First-principles data

Task: estimate the LAK on r²SCAN geometries result for an O atom (bonded to 2 In and 1 Ga at 1.95 to 2.13 Å) in amorphous In-Ga-O with In:Ga = 2:1 (pristine structure from quench run 7) (remark: such values missed their lab check; a learned potential made the glass).
Answer: quadrupole coupling C_Q of ¹⁷O 4.29 MHz